First-principles data

## lithium lutetium nickel germanide LiLuNiGe in F-43m, substitutional magnesium impurity at the lithium site, 1 in every 8 substituted
HSE06 hybrid DFT results
calculated occupied-unoccupied gap: 0.000 eV